Be7H4Te5 (P1) / G₀W₀@r²SCAN (with r²SCAN's spin-orbit coupling added) / calculated lowest direct energy gap at the G0W0 level including spin–orbit interaction: 4.28 eV / calculated Eg,dir − Eg (G0W0+SOC): 1.08 eV
Ba3BiO5 (C2/m) / G₀W₀@r²SCAN (with r²SCAN's spin-orbit coupling added) / calculated lowest direct energy gap at the G0W0 level including spin–orbit interaction: 1.68 eV / calculated Eg,dir − Eg (G0W0+SOC): 0.69 eV